* Mo monomer on a pseudomorphic Pd monolayer supported on Mo(110): r2SCAN+rVV10 (remark: functionals disagree on its spin; the added element's arrangement is assumed) shortest interatomic distance to Pd at the top of the lowest hopping barrier 2.60 angstrom, vertical distance above the clean surface's outermost atom at the saddle of the minimum-barrier hop 2.17 angstrom, net atomic charge from Bader analysis at the saddle of the easiest hop 0.44 e, adatom local spin magnetic moment, magnitude, by Hirshfeld analysis at the saddle of the minimum-barrier hop 4.27 Bohr magnetons
* single Cu adatom on one pseudomorphic layer of Pd grown on Ru(0001): r2SCAN+rVV10 (remark: the added element's arrangement is assumed) shortest interatomic distance to Pd at the top of the lowest hopping barrier 2.41 angstrom, vertical distance above the clean surface's outermost atom at the saddle of the minimum-barrier hop 1.91 angstrom, net atomic charge from Bader analysis at the saddle of the easiest hop 0.21 e, adatom local spin magnetic moment, magnitude, by Hirshfeld analysis at the saddle of the minimum-barrier hop 0.00 Bohr magnetons
* one adsorbed W atom on an Pd(111) substrate: GGA-PBEsol shortest interatomic distance to Pd at the top of the lowest hopping barrier 2.26 angstrom, vertical distance above the clean surface's outermost atom at the saddle of the minimum-barrier hop 1.44 angstrom, net atomic charge from Bader analysis at the saddle of the easiest hop 0.88 e, adatom local spin magnetic moment, magnitude, by Hirshfeld analysis at the saddle of the minimum-barrier hop 0.00 Bohr magnetons